{"compound": "HgSiN", "space_group": "P-3m1, no. 164", "method": "r2SCAN+rVV10, from the Fermi surface", "average Drude plasma frequency [eV]": 4.60}
{"compound": "HfTaC2", "space_group": "P4/mmm, no. 123", "method": "r2SCAN, from the Fermi surface", "average Drude plasma frequency [eV]": 6.62}
{"compound": "MgCuSi", "space_group": "P6_3/mmc, no. 194", "method": "r2SCAN, from the Fermi surface", "average Drude plasma frequency [eV]": 7.47}
{"compound": "MgAu2Ga", "space_group": "P6_3/mmc, no. 194", "method": "r2SCAN, from the Fermi surface", "average Drude plasma frequency [eV]": 6.44}
{"compound": "V2ZnC MAX phase", "method": "r2SCAN, from the Fermi surface", "average Drude plasma frequency [eV]": 2.21}
{"compound": "ScZrCu2", "space_group": "Fm-3m, no. 225", "method": "r2SCAN, from the Fermi surface", "average Drude plasma frequency [eV]": 4.36}
{"compound": "Y2PSe", "space_group": "P4/mmm, no. 123", "method": "r2SCAN+rVV10, from the Fermi surface", "average Drude plasma frequency [eV]": 5.01}
{"compound": "Ba3Nb2O7", "space_group": "I4/mmm, no. 139", "method": "r2SCAN, from the Fermi surface", "average Drude plasma frequency [eV]": 3.31}
{"compound": "PaTcGe", "space_group": "P4/nmm, no. 129", "method": "r2SCAN, from the Fermi surface", "average Drude plasma frequency [eV]": 2.85}
{"compound": "NbTeS4", "space_group": "P21/c", "method": "r2SCAN, from the Fermi surface", "average Drude plasma frequency [eV]": 3.59}
{"compound": "IrSn2", "space_group": "Fm-3m", "method": "r2SCAN+rVV10, from the Fermi surface", "average Drude plasma frequency [eV]": 6.06}
{"compound": "Ba4Bi3HgO12", "space_group": "R-3c", "method": "r2SCAN+rVV10, from the Fermi surface", "average Drude plasma frequency [eV]": 2.61}